{"compound": "Si", "system": "Be substitutional, charge -1, spin 1/2, about C3v symmetry, nucleus: Si with 4 Si at 2.36 Å, 7.6 Å from the atom with the most spin, mean of 3 alike", "method": "DFT-HSE06", "remark": "probably depends on the cell's size; the isotropic part lacks core polarization", "principal ²⁹Si hyperfine value (smallest in size) [MHz]": -0.84, "principal ²⁹Si hyperfine value (middle in size) [MHz]": -1.06, "principal ²⁹Si hyperfine value (largest in size) [MHz]": -5.26}